crystal & symmetry & case & method & remark & relaxation volume for q = +1, E$_{F}$ at the VBM [Å3] & relaxation volume at charge +1, Fermi level at the bottom of the conduction band [Å3] & strain derivative of the defect formation energy, dE_f/dε, for biaxial tension in the (001) plane, q = +1, E$_{F}$ at the VBM [meV/%] & first derivative of the defect formation energy with respect to tensile strain, [100] uniaxial stress, q = +1, Fermi level pinned at the top of the valence band [meV/%] \\
\hline
4H-SiC & P63mc & Si on C's site next to Ti on Si's site, in its lowest form at each charge & DD-r²SCAN & not checked against measurements & 18.0 & 18.5 & -734 & -293 \\